Calculations on ordered Hf0.5Ti0.5Ge in R-3m with SCAN yield a V/N of 18 Å^3/atom.
Calculations on RuMoN2 in P-3m1 with DFT (PBE) (remark: doubtful: the cells may differ in a second way, such as a distortion that only some of them made, so their differences needn't come from the stated change) yield a volumetric mass density of 9.378 g/cc, a nearest-neighbor distance averaged over all atoms of 2.163 Å, a lattice constant a of 5.735 Å and a cell parameter along the c axis of 5.596 Å.